Formula; Space group; Functional; Result
Cr2 F1 O3; P1, no. 1; r2SCAN+U; ΔE vs. competing phases 31 meV per atom
Na2H2F3(HF2); Amm2; HSE06; ΔE vs. competing phases 17 meV per atom
K2LiScSb2; Ibam; r2SCAN; ΔE vs. competing phases -53 meV per atom
Cl5 F1 V2; Fdd2, no. 43; r2SCAN; ΔE vs. competing phases 15 meV per atom
F6 Ga1 Li1 Sn1; Pc, no. 7; r2SCAN; ΔE vs. competing phases 46 meV per atom
Lu2HgF6; Fm-3m; r2SCAN; ΔE vs. competing phases 158 meV per atom
Br1 Cl2 F3 Sr3; Pmmn, no. 59; PBE; ΔE vs. competing phases 4 meV per atom
Pd1 Pt4 Sc2 Ti1; P4/mmm, no. 123; PBE; ΔE vs. competing phases 38 meV per atom
La4Ag6O4Se5; I4/mmm; r2SCAN; ΔE vs. competing phases 11 meV per atom
Br2 Cl2 O1 Te1; P1, no. 1; optB86b-vdW; ΔE vs. competing phases 116 meV per atom
CsNO2; Amm2; r2SCAN+rVV10; ΔE vs. competing phases 13 meV per atom
La2 Pd1 Se4; I4/mmm, no. 139; r2SCAN+rVV10; "ΔE vs. competing phases 59 meV per atom; cohesive energy per atom 5.12 eV atom⁻¹"